Q: What does HSE03 give for the (11-20) surface of BAlAsSb in R3m (7.8 Å film)?
A: The calculated lowest direct band-gap energy E_dir is 1.361 eV.

Task: estimate the HSE06 hybrid DFT result for C in #227.
Answer: calculated lowest direct band-gap energy E_dir 7.025 eV
Experimentally, it has a smallest direct gap of 7.4 eV (diamond, 300 K).

Task: estimate the PBE0@PBE result for the (0001) surface of α-quartz GeO2 in P3121 (9.6 Å film).
Answer: calculated lowest direct band-gap energy E_dir 6.103 eV
As measured, bulk GeO2 (hexagonal, quartz type, P3121) has a band gap of 6.6 eV.

Q: What does HSE06@PBE give for the ordered In0.75Al0.25N (11-20) surface in #156 (5.1 Å thick film)?
A: The calculated lowest direct band-gap energy E_dir is 1.411 eV.